TASK run on interstitial C near the interface of SiO2 on 4H-SiC(1-100), 6.2 Å into the 4H-SiC from interface 2, bonded to 1 C + 2 Si at charge +2, bonded to 4 Si at charge -2 (remark: one site in one model; the defect moves or rebonds away from this site; its depth differs with its charge; the same calculation in HSE06 missed its lab check) finished: thermodynamic transition level ε(-1/-2) relative to the 4H-SiC valence band maximum = 2.68 eV